DFT results

formula	theory	remark	result
amorphous Fe88P12	r2SCAN meta-GGA	a learned potential made the glass; some cells are partly ordered	constant-volume specific heat (harmonic approximation, 500 K) 0.455 J/(g K); constant-volume specific heat (harmonic approximation, 600 K) 0.460 J/(g K)
amorphous Al90Si10 oxynitride with 27% N	r2SCAN+rVV10	a learned potential made the glass	constant-volume specific heat (harmonic approximation, 500 K) 1.01 J/(g K); constant-volume specific heat (harmonic approximation, 600 K) 1.06 J/(g K)
amorphous Zn0.5Ge0.26In0.13Sn0.11O1.435	r2SCAN+rVV10	a learned potential made the glass	constant-volume specific heat (harmonic approximation, 500 K) 0.530 J/(g K); constant-volume specific heat (harmonic approximation, 600 K) 0.547 J/(g K)
amorphous Nb0.5La0.35Hf0.15O2.075	r2SCAN+rVV10	a learned potential made the glass	constant-volume specific heat (harmonic approximation, 500 K) 0.444 J/(g K); constant-volume specific heat (harmonic approximation, 600 K) 0.458 J/(g K)
amorphous Co7Fe69P24	r2SCAN meta-GGA	a learned potential made the glass	constant-volume specific heat (harmonic approximation, 500 K) 0.479 J/(g K); constant-volume specific heat (harmonic approximation, 600 K) 0.484 J/(g K)
amorphous Hf0.7Al0.3O1.85	r2SCAN+rVV10	a learned potential made the glass	constant-volume specific heat (harmonic approximation, 100 K) 0.124 J/(g K); constant-volume specific heat (harmonic approximation, 150 K) 0.189 J/(g K); constant-volume specific heat (harmonic approximation, 200 K) 0.244 J/(g K); constant-volume specific heat (harmonic approximation, 250 K) 0.286 J/(g K); constant-volume specific heat (harmonic approximation, 300 K) 0.317 J/(g K); constant-volume specific heat (harmonic approximation, 400 K) 0.359 J/(g K)
amorphous Hf0.69Lu0.24Zr0.07O1.88	r2SCAN+rVV10	a learned potential made the glass	constant-volume specific heat (harmonic approximation, 500 K) 0.321 J/(g K); constant-volume specific heat (harmonic approximation, 600 K) 0.331 J/(g K)
amorphous Si0.47Hf0.32Y0.21O1.895	r2SCAN+rVV10	a learned potential made the glass	constant-volume specific heat (harmonic approximation, 100 K) 0.167 J/(g K); constant-volume specific heat (harmonic approximation, 150 K) 0.252 J/(g K); constant-volume specific heat (harmonic approximation, 200 K) 0.319 J/(g K); constant-volume specific heat (harmonic approximation, 250 K) 0.372 J/(g K); constant-volume specific heat (harmonic approximation, 300 K) 0.413 J/(g K); constant-volume specific heat (harmonic approximation, 400 K) 0.472 J/(g K)
amorphous Al27Nb18Ti55	r2SCAN meta-GGA	a learned potential made the glass; some cells are partly ordered	constant-volume specific heat (harmonic approximation, 500 K) 0.479 J/(g K); constant-volume specific heat (harmonic approximation, 600 K) 0.484 J/(g K)
amorphous As14Ge21S38Sb27	r2SCAN+rVV10	a learned potential made the glass	constant-volume specific heat (harmonic approximation, 500 K) 0.343 J/(g K); constant-volume specific heat (harmonic approximation, 600 K) 0.346 J/(g K)
amorphous S32Si11Te57	r2SCAN+rVV10	a learned potential made the glass; the alloy has partly unmixed	constant-volume specific heat (harmonic approximation, 100 K) 0.196 J/(g K); constant-volume specific heat (harmonic approximation, 150 K) 0.228 J/(g K); constant-volume specific heat (harmonic approximation, 200 K) 0.247 J/(g K); constant-volume specific heat (harmonic approximation, 250 K) 0.258 J/(g K); constant-volume specific heat (harmonic approximation, 300 K) 0.266 J/(g K); constant-volume specific heat (harmonic approximation, 400 K) 0.275 J/(g K)
amorphous Si0.56Mg0.44O1.56	r2SCAN+rVV10	a learned potential made the glass	constant-volume specific heat (harmonic approximation, 500 K) 1.02 J/(g K); constant-volume specific heat (harmonic approximation, 600 K) 1.07 J/(g K)
amorphous Zn46In35Sn19 oxide	r2SCAN+rVV10	a learned potential made the glass	constant-volume specific heat (harmonic approximation, 100 K) 0.186 J/(g K); constant-volume specific heat (harmonic approximation, 150 K) 0.269 J/(g K); constant-volume specific heat (harmonic approximation, 200 K) 0.331 J/(g K); constant-volume specific heat (harmonic approximation, 250 K) 0.376 J/(g K); constant-volume specific heat (harmonic approximation, 300 K) 0.408 J/(g K); constant-volume specific heat (harmonic approximation, 400 K) 0.447 J/(g K)
amorphous Sb28Ge22Si20Te30	r2SCAN+rVV10	a learned potential made the glass	constant-volume specific heat (harmonic approximation, 100 K) 0.183 J/(g K); constant-volume specific heat (harmonic approximation, 150 K) 0.215 J/(g K); constant-volume specific heat (harmonic approximation, 200 K) 0.233 J/(g K); constant-volume specific heat (harmonic approximation, 250 K) 0.243 J/(g K); constant-volume specific heat (harmonic approximation, 300 K) 0.249 J/(g K); constant-volume specific heat (harmonic approximation, 400 K) 0.256 J/(g K)
amorphous Si–B–H (37 at.% Si, 35 at.% B and 28 at.% H, 2.081 g/cc)	r2SCAN+rVV10	a learned potential made the glass	constant-volume specific heat (harmonic approximation, 100 K) 0.283 J/(g K); constant-volume specific heat (harmonic approximation, 150 K) 0.467 J/(g K); constant-volume specific heat (harmonic approximation, 200 K) 0.641 J/(g K); constant-volume specific heat (harmonic approximation, 250 K) 0.795 J/(g K); constant-volume specific heat (harmonic approximation, 300 K) 0.927 J/(g K); constant-volume specific heat (harmonic approximation, 400 K) 1.12 J/(g K)
amorphous Ge14Te86	r2SCAN+rVV10	a learned potential made the glass	constant-volume specific heat (harmonic approximation, 500 K) 0.206 J/(g K); constant-volume specific heat (harmonic approximation, 600 K) 0.207 J/(g K)